We ran DFT-PBEsol on Ag2CO3 (P21/m) (-1% uniaxial strain along [001]) (remark: doubtful: it relaxed to a cell whose proportions differ from the given one's by over 8%) and found that its conduction-band effective mass is 0.77 m0. When Ca2TiO4 (P4122) (+0.5% uniaxial strain along [001]) is calculated with DFT-PBEsol, the conduction-band effective mass is 1.32 m0. When Li5PSe (#123) is calculated with vdW-DF3-opt2, the conduction-band effective mass is 0.47 m0. When SeOI2 (#14) (P = 1 GPa) is calculated with r2SCAN-L, the conduction-band effective mass is 0.94 m0. We ran hybrid DFT (HSE06) on cubic potassium metatantalate (under biaxial strain of +1% in the (110) plane) and found that its conduction-band effective mass is 0.40 m0. In the lab, unstrained KTaO3 (perovskite, Pm-3m) shows an electron mass of 0.8 m_e (density-of-states, Seebeck coefficient). We ran DFT (LDA) on YInSe3 (#160) and found that its conduction-band effective mass is 0.19 m0. When BiFe2F9 (P321) is calculated with DFT (r2SCAN) (remark: not the ground state; doubtful), the conduction-band effective mass is 6.83 m0. When C6H16O4P2 (#2) is calculated with r2SCAN+D3(BJ), the conduction-band effective mass is 1.09 m0.